vanadium(II) sulfide (space group P6_3mc) (up-up-down-down antiferromagnetic order) was studied in GGA-PBEsol, where its net magnetization equals 0.00 μ_B/atom. Within r²SCAN, CuMoF6 (space group P6_3/mmc) is found to have a net magnetization of 0.12 μ_B/atom. TiCuB (space group Cmcm) was studied in LAK, where its density of states within about 0.2 eV of the Fermi energy equals 0.329 states/eV per atom. Y4BiSb3 (space group Cmmm) (pressure: 1 GPa) was studied in OFR2, where its density of states within about 0.2 eV of the Fermi energy equals 0.125 states/eV per atom. Within r²SCAN, Cs2RbCrF6 (space group Fm-3m) is found to have a VRH Poisson's ratio of 0.309, a longitudinal wave velocity of the polycrystalline aggregate of 3.727 km/s, an aggregate shear-wave velocity VS of 1.958 km/s and a Debye characteristic temperature from elastic data of 243.1 K. Within LDA, In2Al4PSb5 (space group Cm) is found to have a calculated bandgap energy of 0.21 eV. Within SevenNet-l3i5 (machine-learned potential), Sr3ZrFe2O9 (space group P4/mmm) is found to have a polycrystalline shear modulus in the Voigt-Reuss-Hill approximation of 69.97 GPa, an isotropic Young's modulus in the Voigt–Reuss–Hill (VRH) scheme of 179.4 GPa, a C11 of 244.2 GPa, a C12 of 91.93 GPa, a C13 of 80.70 GPa and a C33 of 239.8 GPa. Within DD-r²SCANH, reidite (zirconium(IV) silicate) (space group I4_1/a) (pressure: 16 GPa) is found to have a calculated direct band gap of 7.239 eV and a median of the optical transition energies of 12.99 eV. Within GGA-PBEsol, NaGaSbH (space group P6_3mc) is found to have a softest optical mode frequency at q = 0 (negative if unstable) of 37.25 1/cm, a threshold energy for strong absorption (10 per micrometer) of 2.050 eV, a reflectivity R(λ = 589 nm) of 38.12 %, a refractive index at 589 nm of 4.158, a 589 nm extinction coefficient of 0.524 and a refractive index at 193 nm of 0.896. ordered Zr0.25Ti0.75Se2 (space group R-3m) was studied in r²SCAN+D3(BJ), where its average volume per atom equals 23.4 Å³ per atom. Within SCAN, Ba2LuBiO6 (space group C2/m) is found to have a conduction-band effective mass of 0.35 mₑ. Within r²SCAN+rVV10, Zn2Ti2SnO8 (space group C2/m) is found to have an average volume per atom of 11.5 Å³ per atom. Within LDA, Ti6Tl2O (space group Fm-3m) (remark: doubtful: it includes the strain energy of another functional's geometry) is found to have an enthalpy of formation of -0.77 eV/atom. ordered Hf0.75Zr0.25S2 (space group R-3m) was studied in r²SCAN+D3(BJ), where its average volume per atom equals 22.9 Å³ per atom. Within MACE-MPA-0 (machine-learned potential), MnPt7 (space group I4/mmm) (remark: without LO-TO splitting) is found to have a top zone-centre optical mode of 198 1/cm. Within GGA-PBEsol, FeCo2Al3 (space group I4/mmm) (I4/mmm ordering, 67% unlike pairs) is found to have a compression modulus of 195 GPa. Within rMS-RPBEl, ordered Y2Co2In0.5Ga0.5 (space group C2) (FM spin arrangement) (remark: doubtful: it includes the strain energy of another functional's geometry) is found to have an enthalpy of formation of -0.33 eV/atom. Within mBEEF, TiNi2Pt (space group P4/mmm) is found to have an enthalpy of formation of -0.72 eV/atom. Mg2AlSbN4 (space group Pmn21) (+1.5% uniaxial strain along [001]) was studied in HSE, where its largest Mg–ligand distance in the first coordination shell equals 2.124 Å and its mean transverse normal strain equals -0.321 %. Within AM05, Ti3Co2Au3 (space group P-62m) is found to have a density of states within about 0.2 eV of the Fermi energy of 0.765 states/eV per atom. CGa4Cl6O (space group R3m) was studied in r²SCAN+rVV10, where its enthalpy of formation equals -0.93 eV/atom. C3H8ClNO4 (space group P2_1/c) (pressure: 1 GPa) was studied in rVV10 (remark: doubtful), where its hole effective mass mh* harmonically averaged over directions equals 4.821 mₑ. Sr4Zr4O11 (space group Amm2) was studied in r²SCAN, where its reflectivity R(λ = 589 nm) equals 13.71 %, its refractive index at 589 nm equals 2.119, its 589 nm extinction coefficient equals 0.309, its refractive index at 193 nm equals 2.259 and its 193 nm extinction coefficient equals 1.139. WInO4 (space group Cmmm) (uniaxial [010] strain of -1%) was studied in GGA-PBEsol, where its average volume per atom equals 12.0 Å³ per atom. Within GGA-PBEsol, Al3N2As (space group Cmc2_1) is found to have a hole effective mass mh* harmonically averaged over directions of 0.875 mₑ. Within r²SCAN, Ir4CoAl5 (space group P4/mmm) ((001) in-plane biaxial strain of +2.4%, no out-of-plane cell relaxation) is found to have a reflectivity R(λ = 589 nm) of 48.53 %, a refractive index at 589 nm of 2.785, a 589 nm extinction coefficient of 2.705, a refractive index at 193 nm of 2.555 and a 193 nm extinction coefficient of 1.429. La3AuN3 (space group P4/mmm) (uniaxial [100] strain of +0.75%) was studied in SOGGA, where its density of states within about 0.2 eV of the Fermi energy equals 0.262 states/eV per atom, its E(ε) − E(0) equals 0.443 meV atom⁻¹ and its uniaxial stress (tension positive) equals 1.156 GPa. Within LDA, KAgZn2F6 (space group P4/mmm) is found to have a calculated direct band gap of 2.508 eV. Within rMS-RPBEl, Ba2PdS (space group R-3m) is found to have an average volume per atom of 34.9 Å³ per atom. MgZnSi (space group P6_3/mmc) was studied in r²SCAN+SOC, where its enthalpy of formation equals -0.01 eV/atom. Within vdW-DF2, ScIrTiSi2 (space group C2/m) is found to have a density of states within about 0.2 eV of the Fermi energy of 0.501 states/eV per atom. Within HSE, Co2Fe5Pd3 (space group P2/m) is found to have an average volume per atom of 13.4 Å³ per atom.